Compound, Symmetry, System, Method, Remark, Result
In-Ga-O in the amorphous phase (In:Ga at. ratio 1:1), -, "O atom (bonded to 1 In and 2 Ga; 3.05 Å from the defect) (the higher in coupling of 2 such) at an O vacancy (charge +2; the missing O was bonded to 1 In and 2 Ga; nearest metals In at 2.1 Å, Ga at 2.2 Å, Ga at 2.3 Å, Ga at 2.7 Å and Ga at 3.2 Å)", DFT (r2SCAN), such values missed their lab check; a learned potential made the glass; includes a lasting rearrangement of the glass, quadrupole coupling C_Q of ¹⁷O 6.61 MHz; field-gradient asymmetry η 0.12
Rh, "Fm-3m, #225", "nitrogen interstitial, lowest-energy site, N coordinated by 6 Rh", DFT (r2SCAN), -, shortest N-Rh distance 2.01 Å; distance of N from the nearest ideal Rh site 1.90 Å
TiPdSi, Pnma, "r2SCAN structure, axes b < a < c", r²SCAN + Boltzmann transport with a constant relaxation time, this method missed its lab check on Hall coefficients for a constant mean free path; a component's sign depends on the scattering that is assumed, ordinary weak-field Hall coefficient at 295 K (negative if electron-like) (field along a) -29.9 ×10⁻¹⁰ m³/C; ordinary weak-field Hall coefficient at 295 K (negative if electron-like) (field along b) 57.1 ×10⁻¹⁰ m³/C; ordinary weak-field Hall coefficient at 295 K (negative if electron-like) (field along c) -11.2 ×10⁻¹⁰ m³/C; ordinary weak-field Hall coefficient at 295 K (negative if electron-like) (averaged over directions) 5.33 ×10⁻¹⁰ m³/C
one Y atom on free-standing pristine monolayer h-BN, -, "where it lands, in a periodic sheet of 72 atoms", HSE06+rVV10 on r²SCAN+rVV10 geometries, -, highest filled level relative to the vacuum (on the atom's side) -3.51 eV; lowest empty level relative to the vacuum (on the atom's side) -2.07 eV
amorphous Al2O3 with 7.2×10¹⁴ OH/cm², -, "reaction GeH4 → GeH3* + H*, 1.11 nm² of surface per supercell", HSE06-D3(BJ)//r²SCAN+rVV10, not checked against measurements; one patch of a glass that a learned potential made; the slab has a lower form, reaction energy (from the separated reactants to the adsorbed products) 0.79 eV
AlCl2⁻ + H2O channel of dissociative attachment to AlCl2(OH2) in the gas phase, -, -, r²SCAN-D4//ωB97X-D3(BJ), not checked against measurements, thermochemical threshold energy at 0 K -1.23 eV
In-Zn-O in the amorphous phase (In:Zn at. ratio 5:1), -, "O atom (bonded to 3 In at 2.08 to 2.19 Å), quenched structure 2, no defects", LAK on r²SCAN geometries, such values missed their lab check; a learned potential made the glass, quadrupole coupling C_Q of ¹⁷O 3.82 MHz
Al2Cu, "I4/mcm, #140", "C atoms randomly occupying interstitial sites, N_defects/N_sites = 11.9/100", r²SCAN on PBEsol geometries, -, rough share of the projected density of states at the Fermi level (on Cu) 53 %; rough share of the projected density of states at the Fermi level (on Al) 35 %; rough share of the projected density of states at the Fermi level (on C) 12 %
low-density a-InGaZnO4 model with ρ = 5.24 g·cm⁻³, -, "Zn atom (bonded to 4 O at 1.92 to 2.16 Å), quenched structure 8, no defects", r²SCAN with semicore states, "such values missed their lab check; a learned potential made the glass; the sign means little, as η is near 1", quadrupole coupling C_Q of ⁶⁷Zn -20.8 MHz
fluorosilicate glass (SiOF) with 7% F (modelled as Si36F8O68), -, "one H2O molecule, at one cell's bottleneck, in a ring of 10 Si and 10 O atoms, centred 2.37 Å from the nearest atom of the undisturbed glass, closest contact H to F 1.80 Å", rev-vdW-DF2 on r²SCAN+rVV10 geometries, not checked against measurements; the glass is a bond-switching model, "barrier to permeation (highest point of the easiest path through the glass, relative to the free gas) -0.07 eV; barrier to diffusion (highest point of the easiest path through the glass, relative to the lowest site) 0.32 eV"
AlV2C, "P6_3/mmc, #194", hydrogen interstitial migration, RPBE on rescaled r²SCAN geometries, not checked against measurements, migration barrier for diffusion in three dimensions (without zero-point energy) 2.03 eV; migration barrier for diffusion in three dimensions (with zero-point energy from r2SCAN) 2.13 eV
formation of SiH3(CH3) and SiF2(OH)2 from H2O and SiF2(OH)(CH2SiH3) in aqueous solution, -, "un-ionized molecules at 1 M in pure water, without explicit solvation", ωB97M-V/SMD//B3LYP-D4, checked against only a few measurements, Gibbs energy of reaction at 25 °C -88.8 kJ/mol; electronic energy of reaction -73.1 kJ/mol
antipolar orthorhombic (Pbca) Hf0.5Zr0.5O2 with uncompensated vacancies on 1.56% of the O sites, -, "stress-free, one quasi-random Hf16Zr16O63 cell", DFT-PBEsol, not checked against measurements, shortest edge of the pseudocubic cell 5.006 Å; middle edge of the pseudocubic cell 5.049 Å; longest edge of the pseudocubic cell 5.233 Å
"three-coordinated Si defect (2 × N, 1 × O neighbors) near the interface of Si(001) with Si4O5N2", -, "1.9 Å into the amorphous Si4O5N2 from interface 1, total charge 0, reaction: Si• + NH3 → Si-NH2 + H", DFT (r2SCAN), "one path at one site in one model; the bonds that change differ from those named; the released atom ends up bonded, not free; not checked against measurements", energy of the transition state relative to the neutral dangling bond alone and NH3 in the gas 0.16 eV; energy of the final state relative to the neutral dangling bond alone and NH3 in the gas -1.02 eV
HF adsorbed on α-cristobalite SiO2(101) with 4.9 F per nm², -, "not dissociated, surface concentration 0.61E14 cm-2", RPA@PBEsol//r²SCAN+rVV10, not checked against measurements, adsorption energy (negative if bound) -0.13 eV
the reaction SiCl2SiCl3* → SiCl3* + SiCl2* on Si-terminated NbSi2(10-12), -, -, r²SCAN+rVV10//rev-vdW-DF2, the same calculation in rev-vdW-DF2 missed its lab check; the saddle has no imaginary mode on a rigid slab, activation barrier from the adsorbed reactant 0.42 eV
amorphous In-Ga-Zn-O (In:Ga:Zn = 5:1:6), -, "In atom (bonded to 4 O; 3.56 Å from the defect) at interstitial H (charge -1; as a hydroxyl; nearest metals Zn at 2.4 Å, Zn at 2.5 Å, In at 2.7 Å, Zn at 2.9 Å and Zn at 3.3 Å)", LAK on r²SCAN geometries, "such values missed their lab check, which had only other elements; a learned potential made the glass; it may ionize in a larger cell; metals trap two of the electrons, and in HSE06 such forms are almost never as stable as charge +1", quadrupole coupling C_Q of ¹¹⁵In 135 MHz
(001)-oriented monoclinic HfO2 on amorphous SiO2, -, "interstitial Hf (charge -2; 1.1 Å into the amorphous SiO2 from the interface; nearest its centre are Hf at 0.0 Å, O at 1.9 Å and O at 2.0 Å) in a stack", PBEsol on HSE06 geometries, atoms' shifts narrowly missed their lab check; one small model of the interface; includes a wider rearrangement of the stack; atoms move off their sites, "initial-state Si 2p binding-energy shift caused by the defect (one atom 3.3 Å from the defect's centre) -3.26 eV; initial-state Hf 4f binding-energy shift caused by the defect (one atom 3.4 Å from the defect's centre, the lower in value of 2 sorts there) -1.06 eV; initial-state Hf 4f binding-energy shift caused by the defect (mean over 2 atoms 3.4 Å from the defect's centre, the higher in value of 2 sorts there) -0.73 eV; initial-state Si 2p binding-energy shift caused by the defect (one atom 3.5 Å from the defect's centre, the lower in value of 2 sorts there) -2.31 eV; initial-state Si 2p binding-energy shift caused by the defect (one atom 3.5 Å from the defect's centre, the higher in value of 2 sorts there) -0.87 eV; initial-state O 1s binding-energy shift caused by the defect (one atom 3.7 Å from the defect's centre, the lower in value of 2 sorts there) -1.48 eV"
D024 Pd3Zr, -, DFT-r2SCAN optimised crystal structure, LAK, -, mean Fermi velocity 6.03 ×10⁵ m/s
freestanding (101)-oriented tetragonal HfO2 (P42/nmc) thin film with a thickness of 2 cation layers, -, "H2O adsorbed on both surfaces at 4 per 45 Å² each, indexed to lattice parameters 3.6, 3.6 and 5.2 Å", r²SCAN+rVV10, not checked against measurements; it may have no barrier to the lower form; only metastable, "spacing between cation layers 1 and 2 (counted from the surface, mean of both faces) 3.047 Å"
gallium-doped wurtzite Al0.67Sc0.33N (16.7% of cation sites), -, "(0001) film, +2% biaxial strain, one Al24Sc16Ga8N48 SQS, lowest-barrier unconstrained switching path found, 48 f.u.", DFT-PBEsol, not checked against measurements, switching barrier 57.8 meV per formula unit
Ga-Zn-O in the amorphous phase (Ga:Zn at. ratio 1:1), -, "O atom (bonded to 3 Ga; 3.50 Å from the defect) at interstitial H (charge -1; as a hydroxyl; nearest metals Zn at 2.5 Å, Ga at 2.6 Å, Zn at 2.6 Å, Zn at 2.6 Å and Zn at 2.6 Å)", DFT (r2SCAN), "not checked against measurements; a learned potential made the glass; it may ionize in a larger cell; metals trap two of the electrons, and in HSE06 such forms are almost never as stable as charge +1; includes a lasting rearrangement of the glass; without the cell's charged background, about 0.2 eV higher per unit of positive charge; with the core hole its sign may differ", initial-state O 1s binding-energy shift (relative to its element's mean in the defect-free film) 0.90 eV; initial-state O 1s binding-energy shift (relative to the same atom without the defect) 0.04 eV
amorphous In-Ga-Zn oxide (In:Ga:Zn = 5:1:3), -, "O atom (bonded to 3 In and 1 Zn at 1.98 to 2.44 Å), defect-free, quenched sample 2", DFT (r2SCAN), such values missed their lab check; a learned potential made the glass, quadrupole coupling C_Q of ¹⁷O 3.70 MHz; field-gradient asymmetry η 0.82
w-AlN, -, "rhenium dopant on an aluminum site, charge-state-specific ground-state geometry", DD-r²SCAN, not checked against measurements, transition level above valence band (+1/0) 3.74 eV; pressure coefficient of the transition level's height above the valence band (+1/0) 1 meV/GPa; pressure coefficient of the transition level's depth below the conduction band (+1/0) 43 meV/GPa